Computed values

LiCoPO4 (space group Pna2_1), element: Li by r²SCAN+U => average lithium binding energy 4.66 eV, average potential vs. Li metal for complete Li removal 4.66 V, relative volume increase over the lattice with all lithium extracted -5.2 %, energy above competing phases after complete Li removal 68 meV atom⁻¹, V_avg for complete Li removal 4.66 V